hydroxylated α-cristobalite SiO2(101) (4.9 OH/nm², single silanols), etch step (*O)SiF2(CH3) + HF(g) → *OH + SiF3(CH3)(g) (HF breaking the last Si-O back bond), 1.63 nm² supercell / transition-state theory on r²SCAN+rVV10 (remark: this method missed its lab check on barriers) / decadic logarithm of the barrier-crossing frequency per vacant site in s⁻¹ from the gas at 1 Torr and 25 °C: -7.3 / decadic logarithm of the barrier-crossing frequency per vacant site in s⁻¹ from the gas at 1 Torr and 250 °C: -3.3 / decadic logarithm of the barrier-crossing frequency per vacant site in s⁻¹ from the gas at 1 Torr and 600 °C: -1.1 / log10(k/s⁻¹) for barrier crossing from the adsorbed state at 25 °C: -7.0 / log10(k/s⁻¹) for barrier crossing from the adsorbed state at 250 °C: 1.1 / log10(k/s⁻¹) for barrier crossing from the adsorbed state at 600 °C: 5.4